Calculated properties

| Formula | Space group | Case | Method | Remark | Result |
|---|---|---|---|---|---|
| hydroxyl-covered (0001) face of alpha-Al$_{2}$O$_{3}$ bearing 15.3 bridged OH groups per square nanometre | - | F atom (in F4P; bonded to P; F-P 1.55 Å; one of 2 alike) of reacted PF5 (split into F4HOP (with OH from the slab, with no bond to the surface) and F (on Al)), coverage = 0.73/nm2 | HSE06 ΔSCF on r2SCAN+rVV10 geometries | not checked against measurements; other products may be lower | core-level F 1s binding-energy shift relative to F bonded to P in gaseous PF$_{5}$, a mean over 5 such atoms -2.15 eV |
| baddeleyite (ZrO$_{2}$) | - | fluorine–gallium complex ($\mathrm{F_{O}}$–$\mathrm{Ga_{Zr}}$), charge 0, on the O site with 3 Zr at 2.05 to 2.16 Å, atom: F with 2 Zr at 2.19 to 2.26 Å, 1 Ga at 2.32 Å and 5 O at 2.59 to 2.80 Å, part of the defect | PBEsol ΔSCF on r2SCAN geometries | such values missed their lab check, which had only other elements | F 1s XPS chemical shift vs. F on the O site (q = +1) -0.97 eV |
| H/Si(100)-(2×1) (1 ML, one H per dimer atom) | - | F atom (in C4F5; bonded to C; F-C 1.31 Å; one of 4 alike) of reacted hexafluorobutadiene (split into C4F5 (on Si) and F (on Si)), coverage = 0.85/nm2 | HSE06 ΔSCF on r2SCAN+rVV10 geometries | not checked against measurements; other products may be lower | F 1s chemical shift referenced to F bonded to C in gas-phase C$_{4}$F$_{6}$ (F–C 1.31 Å) -1.96 eV |
| bare TiN(100) | - | F atom (bonded to Ti of the surface) of the adsorbed product of the step WF6 → WF5* + F*, coverage 0.86 per nm² | r2SCAN ΔSCF on r2SCAN+rVV10 geometries | not checked against measurements; the program warned about the relaxation's electronic state; the product may have lower forms | F 1s BE shift (after adding the work function of the surface without adsorbates, reference: F attached to W in WF$_{6}$ vapor) -6.77 eV; F 1s BE shift, initial-state part (adsorbate-free surface WF added, reference: F bonded to W in gas-phase WF$_{6}$) -4.12 eV; F 1s BE shift due to final-state effects, referenced to F bound to W in WF$_{6}$ vapor (WF of the adsorbate-free surface added to the BE) -2.65 eV |
| OH- and H-passivated Ge(100)-2×1 (one of each per dimer, OH lining one side of the row and H the other) | - | F atom (in F2N; bonded to N; one of 2 alike) of reacted NF3 (split into F2N (on Ge) and F (on Ge)), coverage = 0.78/nm2 | r2SCAN ΔSCF on r2SCAN+rVV10 geometries | not checked against measurements; other products may be lower; less sure, as electrons probably drifted into a level that the hole pulls down | F 1s XPS chemical shift referenced to the F atom bonded to N in the free NF$_{3}$ molecule -4.04 eV; final-state component ΔE$_{final}$ of the F 1s shift from F bonded to N in NF$_{3}$ gas -2.94 eV |
| bare, unpassivated (10-10) AlN | - | F atom (bonded to B, and to Al of the surface; one of 2 alike) of intact adsorbed BF3, coverage = 1.08/nm2 | r2SCAN ΔSCF on r2SCAN+rVV10 geometries | not checked against measurements; at best metastable, as a reacted form is lower; a bond of the surface opens | F 1s XPS chemical shift referenced to the F atom bonded to B in the free BF$_{3}$ molecule -2.79 eV; initial-state component of the F 1s binding energy shift with respect to F bound to B in gaseous BF$_{3}$ -0.43 eV; final-state component ΔE$_{final}$ of the F 1s shift from F bonded to B in BF$_{3}$ gas -2.36 eV |
| hydroxylated m-HfO$_{2}$(-111) with terminal and bridging OH coverages of 2.3 and 2.3 nm⁻² | - | F atom (in F3S; bonded to S; F-S 1.59 Å; one of 2 alike) of reacted SF4 (split into F3S (on O) and F (on Hf)), coverage = 0.76/nm2 | PBEsol ΔSCF on r2SCAN+rVV10 geometries | not checked against measurements; other products may be lower | core-level F 1s binding-energy shift relative to F bonded to S in gaseous SF$_{4}$, a mean over 4 such atoms -1.65 eV |
| 4H-SiC | - | boron–fluorine complex ($\mathrm{B_{C}}$–$\mathrm{F_{i}}$), 4H polytype, charge +2, on the C site with 4 Si at 1.89 Å, atom: F with 1 B at 1.41 Å and 1 Si at 1.85 Å, part of the defect | r2SCAN ΔSCF | such values missed their lab check, which had only other elements | F 1s XPS chemical shift vs. F on the C site (q = +1) 1.62 eV; F 1s initial-state CLS vs. F_C (q = +1) 1.61 eV; F 1s XPS shift due to final-state effects (referenced to fluorine substituting for carbon in the +1 charge state) 0.01 eV |
| bare β-Si3N4(0001) | - | F atom (bonded to S; one of 5 alike) of intact adsorbed SF6, coverage 0.67 per nm² | r2SCAN ΔSCF on r2SCAN+rVV10 geometries | not checked against measurements; the surface is metastable, as it has a lower form; at best metastable, as a reacted form is lower; less sure, as electrons probably drifted into a level that the hole pulls down | F 1s XPS chemical shift referenced to the F atom bonded to S in the free SF$_{6}$ molecule -0.69 eV; final-state component ΔE$_{final}$ of the F 1s shift from F bonded to S in SF$_{6}$ gas -2.23 eV |
| zinc-blende CdTe | F-43m | F on Te's site, charge -1, atom: F with 2 Cd at 2.21 to 2.22 Å, part of the defect | PBEsol ΔSCF on r2SCAN geometries | such values missed their lab check, which had only other elements | F 1s XPS chemical shift vs. F on the Te site (q = +1) -0.65 eV |
| bare, unpassivated (110) In$_{0.5}$Ga$_{0.5}$As | - | F atom (bonded to Ga of the surface) of reacted XeF2 (split into Xe (with no bond to the surface), F (on Ga) and F (on As)), coverage = 0.69/nm2 | r2SCAN ΔSCF on r2SCAN+rVV10 geometries | not checked against measurements; the alloy is an ordered stand-in; other products may be lower | F 1s XPS chemical shift referenced to the F atom bonded to Xe in the free XeF$_{2}$ molecule -3.29 eV; initial-state component of the F 1s binding energy shift with respect to F bound to Xe in gaseous XeF$_{2}$ -1.68 eV; final-state component ΔE$_{final}$ of the F 1s shift from F bonded to Xe in XeF$_{2}$ gas -1.61 eV |
| bare, unpassivated (100) MgO | - | F atom (in F5W; bonded to W; one of 2 alike) of the adsorbed product of the step WF6 → WF5* + F*, coverage = 0.71/nm2 | PBEsol ΔSCF on r2SCAN+rVV10 geometries | not checked against measurements; the product may have lower forms | F 1s XPS chemical shift referenced to the F atom bonded to W in the free WF$_{6}$ molecule -4.37 eV |
| bare, unpassivated (10-10) GaN | - | F atom (bonded to Si, and to Ga of the surface; F-Si 1.92 Å, F-surface Ga 1.92 Å) of intact adsorbed SiF4, coverage = 1.01/nm2 | PBEsol ΔSCF on r2SCAN+rVV10 geometries | not checked against measurements; partly dissociated, with a bond stretched by over 18% | F 1s XPS chemical shift referenced to the F atom bonded to Si in the free SiF$_{4}$ molecule -3.94 eV |
| hydroxylated α-cristobalite SiO$_{2}$(101) (single silanols, 4.9 OH/nm²) | - | F atom (in a molecule with no bond to the surface; bonded to I; F-I 1.89 Å; one of 4 alike) of intact adsorbed IF5, coverage = 0.61/nm2 | PBEsol ΔSCF on r2SCAN+rVV10 geometries | not checked against measurements | F 1s chemical shift referenced to F bonded to I in gas-phase IF$_{5}$ (F–I 1.89 Å) -1.26 eV |
| fluorite CaF$_{2}$ | - | yttrium–vacancy complex ($\mathrm{Y_{Ca}}$–$\mathrm{Va_{F}}$), charge 0, atom: F with 1 Y at 2.32 Å and 3 Ca at 2.40 to 2.41 Å, 2.3 Å from the defect | r2SCAN ΔSCF | such values missed their lab check, which had only other elements | F 1s core-level shift (CLS) referenced to the ideal bulk crystal 0.22 eV; F 1s BE shift due to initial-state effects, relative to the perfect lattice 0.39 eV; final-state contribution to the F 1s core-level shift relative to the perfect crystal -0.17 eV |
| clean (100) surface of copper | - | F atom (in FN; bonded to N) of reacted NF3 (split into FN (on Cu) and 2 × F (on Cu)), coverage = 0.99/nm2 | PBEsol ΔSCF on r2SCAN+rVV10 geometries | not checked against measurements; other products may be lower | F 1s BE shift (after adding the work function of the surface without adsorbates, reference: F attached to N in NF$_{3}$ vapor) -6.36 eV |
| pristine hexagonal La$_{2}$O$_{3}$(0001) | - | F atom (bonded to 3 La of the surface) of reacted F2 (split into 2 × F (on La)), coverage = 0.83/nm2 | PBEsol ΔSCF on r2SCAN+rVV10 geometries | not checked against measurements; other products may be lower; a little less sure, as it converged slowly | F 1s BE shift (reference: F attached to F in F$_{2}$ vapor) -8.66 eV |
| clean (111) surface of palladium | - | F atom (bonded to 3 Pd of the surface; one of 2 alike) of reacted F2 (split into 2 × F (on Pd)), coverage = 0.95/nm2 | RPBE ΔSCF on r2SCAN+rVV10 geometries | not checked against measurements; other products may be lower | F 1s XPS BE shift (ref. F bonded to F in F$_{2}$ gas, adsorbate-free surface WF added) -9.56 eV |
| ZnO(10-10) (wurtzite, clean surface) | - | F atom (in F5Mo; bonded to Mo, and to Zn of the surface; F-Mo 2.01 Å, F-surface Zn 1.94 Å) of reacted MoF6 (split into F5MoO (with O from the slab, on Zn) and F (on Zn)), coverage = 0.75/nm2 | PBEsol ΔSCF on r2SCAN+rVV10 geometries | not checked against measurements; other products may be lower | F 1s XPS chemical shift referenced to the F atom bonded to Mo in the free MoF$_{6}$ molecule -2.35 eV |
| bare Co(0001) | - | F atom (in F5W; bonded to W) of the adsorbed product of the step WF6 → WF5* + F*, coverage 1.19 per nm² | RPBE ΔSCF on r2SCAN+rVV10 geometries | not checked against measurements; the product may have lower forms | F 1s BE shift (after adding the work function of the surface without adsorbates, reference: F attached to W in WF$_{6}$ vapor) -4.02 eV |
| molybdenite (MoS$_{2}$) | P6$_{3}$/mmc | fluorine–titanium complex ($\mathrm{F_{S}}$–$\mathrm{Ti_{Mo}}$), 2H polytype, at the measured lattice, charge -1, atom: F with 1 Ti at 2.17 Å, 2 Mo at 2.20 Å and 1 S at 2.77 Å, part of the defect | r2SCAN ΔSCF | such values missed their lab check, which had only other elements | F 1s XPS chemical shift vs. F on the S site (q = -1) 1.58 eV; F 1s initial-state CLS vs. F_S (q = -1) 1.30 eV; F 1s XPS shift due to final-state effects (referenced to fluorine substituting for sulfur in the -1 charge state) 0.28 eV |
| bare (010)-oriented β-Ga$_{2}$O$_{3}$ surface | - | F atom (bonded to Mo; F-Mo 1.81 Å; one of 2 alike) of intact adsorbed MoF6, coverage = 0.73/nm2 | PBEsol ΔSCF on r2SCAN+rVV10 geometries | not checked against measurements; the surface is metastable, as it has a lower form; partly dissociated, with a bond stretched by over 18%; at best metastable, as a reacted form is lower; a bond of the surface opens; less sure, as electrons probably drifted into a level that the hole pulls down | F 1s XPS chemical shift referenced to the F atom bonded to Mo in the free MoF$_{6}$ molecule -2.19 eV |
| bare NiSi(010), in the setting Pnma, whose b is the shortest axis | - | F atom (in F4Ta; bonded to Ta, and to Si of the surface) of reacted TaF5 (split into F4Ta (on Si) and F (on Si)), coverage 0.89 per nm² | r2SCAN ΔSCF on r2SCAN+rVV10 geometries | not checked against measurements; the thin slab distorts; the surface is metastable, as it has a lower form; other products may be lower | ΔE$_{B}$(F 1s) + Φ(adsorbate-free surface), relative to the average over 5 F bonded to Ta in gaseous TaF$_{5}$ -1.99 eV; initial-state part of the F 1s shift (relative to F bonded to Ta in gaseous TaF5, a mean over 5 such atoms, after adding the adsorbate-free surface's work function) 0.72 eV; final-state (screening) part of the F 1s shift (relative to F bonded to Ta in gaseous TaF5, a mean over 5 such atoms, after adding the adsorbate-free surface's work function) -2.71 eV |
| bare Ta(110) | - | F atom (in F4W; bonded to W) of reacted WF6 (split into F4W (on Ta) and 2 × F (on Ta)), coverage 0.81 per nm² | PBEsol ΔSCF on r2SCAN+rVV10 geometries | not checked against measurements; other products may be lower | F 1s BE shift (after adding the work function of the surface without adsorbates, reference: F attached to W in WF$_{6}$ vapor) -3.99 eV |
| α-SnO | P4/nmm | fluorine–indium complex ($\mathrm{F_{O}}$–$\mathrm{In_{Sn}}$), charge 0, atom: F with 3 Sn at 2.32 to 2.36 Å, 1 In at 2.51 Å and 4 O at 2.62 to 2.71 Å, part of the defect | PBEsol ΔSCF on r2SCAN geometries | such values missed their lab check, which had only other elements | F 1s XPS chemical shift vs. F on the O site (q = +1) -0.37 eV |
| gaseous hafnium tetrafluoride (HfF4) | - | F atom (bonded to Hf; one of 4 alike), isolated molecular species | all-electron r2SCAN ΔSCF on r2SCAN+rVV10 geometries | its lab check passed, but lacked some of these elements | F 1s XPS chemical shift referenced to the F atom bonded to H in the free HF molecule -1.68 eV |
| clean (001)-oriented C54 TiSi$_{2}$ surface | - | F atom (bonded to C, and to Ti of the surface; one of 2 alike) of intact adsorbed CF2, coverage = 0.64/nm2 | RPBE ΔSCF on r2SCAN+rVV10 geometries | not checked against measurements; the thin slab distorts; the surface is metastable, as it has a lower form; at best metastable, as a reacted form is lower | F 1s BE shift (after adding the work function of the surface without adsorbates, reference: F attached to C in CF$_{2}$ vapor) -5.65 eV |
| bare SnO$_{2}$ rutile (110) surface | - | F atom (in F5Mo; bonded to Mo, and to Sn of the surface) of reacted MoF6 (split into F5Mo (on O and Sn) and F (on Sn)), coverage = 0.78/nm2 | r2SCAN ΔSCF on r2SCAN+rVV10 geometries | not checked against measurements; other products may be lower; less sure, as electrons probably drifted into a level that the hole pulls down | F 1s XPS chemical shift referenced to the F atom bonded to Mo in the free MoF$_{6}$ molecule -1.10 eV; final-state component ΔE$_{final}$ of the F 1s shift from F bonded to Mo in MoF$_{6}$ gas -1.03 eV |
| α-quartz GeO$_{2}$ | P3$_{1}$21 | fluorine–silicon complex ($\mathrm{F_{O}}$–$\mathrm{Si_{Ge}}$), charge +1, atom: F with 1 Si at 1.59 Å, part of the defect | PBEsol ΔSCF on r2SCAN geometries | such values missed their lab check, which had only other elements | F 1s XPS chemical shift vs. F on the O site (q = +1) -1.28 eV |